Computed values

crystal & system & functional & remark & result \\
\hline
HCOOH* → HCOO* + H* on Ru(0001) precovered with 9.8 O/nm² & 1.02 nm² cell & harmonic transition-state theory on rev-vdW-DF2 & this method missed its lab check on clean surfaces' barriers & log10 k$_{f}$(200 °C) in s⁻¹ 6.5; log10 k$_{f}$(300 °C) in s⁻¹ 7.5; log10 k$_{f}$(400 °C) in s⁻¹ 8.2; log10 of the site-normalized backward rate constant in s⁻¹ at unit coverages, 300 °C 4.4 \\
the reaction Rh(acac)(cod)* + H* → Rh(cod)* + Hacac* on Rh(211) precovered with 11.2 H per nm² & 1.78 nm² cell, Hacac: acetylacetone (enol), acac: acetylacetonate, cod: 1,5-cyclooctadiene & harmonic transition-state theory on RPBE//rev-vdW-DF2 & the barrier may be too high, as the path starts above the reactants' lowest state; the barrier may be too low, as DFT didn't follow the whole path; DFT didn't follow the whole path; may be too fast, as any rise to the separated fragments isn't counted & log10(k$_{f}$/s⁻¹) at 200 °C, per site at unit coverages 4.7; log10(k$_{f}$/s⁻¹) at 300 °C, per site at unit coverages 6.2; log10(k$_{f}$/s⁻¹) at 400 °C, per site at unit coverages 7.2 \\
SiH$_{4}$* decomposition to SiH$_{3}$* and H* on the (111) face of iridium carrying 1.9 acetylacetonate groups per square nanometer & 1.61 nm² cell, acac: acetylacetonate & harmonic transition-state theory on RPBE//rev-vdW-DF2 & an adsorbed state may be short-lived; it may split as it lands; the path may rise further; only an estimate, as no saddle converged; the reactant is unbound in this method, so this means little & log10 k$_{f}$(200 °C) in s⁻¹ 8.7; log10 k$_{f}$(300 °C) in s⁻¹ 9.2; log10 k$_{f}$(400 °C) in s⁻¹ 9.5 \\
*MoO$_{2}$F$_{2}$ → *MoO$_{2}$F + *F on CO*-precovered Mo(110), 10.7 CO* nm⁻² & 1.12 nm² cell & harmonic transition-state theory on RPBE//rev-vdW-DF2 & the barrier may be too high, as the path starts above the reactants' lowest state; the layer rearranges into a higher form than its reference, and a lower one may exist; may be too fast, as any rise to the separated fragments isn't counted; the reactant is unbound in this method, so this means little & log10 k$_{f}$(200 °C) in s⁻¹ -2.4; log10 k$_{f}$(300 °C) in s⁻¹ 0.2; log10 k$_{f}$(400 °C) in s⁻¹ 2.0 \\